{"formula": "gaseous Ir(MeCp)(CO)", "case": "name: carbonyl(methylcyclopentadienyl)iridium", "xc": "G0W0@ωB97X-D3(BJ)//ωB97X-D3(BJ)", "remark": "not checked against measurements; a ground state's spin is unsure", "binding energy of occupied level 25 counted down from the HOMO, degenerate levels counted once [eV]": 18.5, "binding energy of occupied level 26 counted down from the HOMO, degenerate levels counted once [eV]": 21.9, "binding energy of occupied level 27 counted down from the HOMO, degenerate levels counted once [eV]": 23.0, "binding energy of occupied level 28 counted down from the HOMO, degenerate levels counted once [eV]": 24.3, "binding energy of occupied level 29 counted down from the HOMO, degenerate levels counted once [eV]": 27.6, "binding energy of occupied level 30 counted down from the HOMO, degenerate levels counted once [eV]": 33.7}
{"formula": "gaseous Mg(iPr-amd)", "case": "name: (N,N'-diisopropylacetamidinato)magnesium", "xc": "G0W0@ωB97X-D3(BJ)//ωB97X-D3(BJ)", "remark": "not checked against measurements", "binding energy of occupied level 25 counted down from the HOMO, degenerate levels counted once [eV]": 26.6, "binding energy of occupied level 26 counted down from the HOMO, degenerate levels counted once [eV]": 28.7}
{"formula": "gaseous MoCl3(OtBu)", "case": "name: (tert-butoxo)trichloromolybdenum", "xc": "G0W0@ωB97X-D3(BJ)//ωB97X-D3(BJ)", "remark": "not checked against measurements", "binding energy of occupied level 25 counted down from the HOMO, degenerate levels counted once [eV]": 31.0}
{"formula": "gaseous WCl5(NMe3)", "case": "name: pentachloro(trimethylamine)tungsten", "xc": "G0W0@ωB97X-D3(BJ)//ωB97X-D3(BJ)", "remark": "not checked against measurements", "binding energy of occupied level 25 counted down from the HOMO, degenerate levels counted once [eV]": 24.6, "binding energy of occupied level 26 counted down from the HOMO, degenerate levels counted once [eV]": 25.3, "binding energy of occupied level 27 counted down from the HOMO, degenerate levels counted once [eV]": 29.9}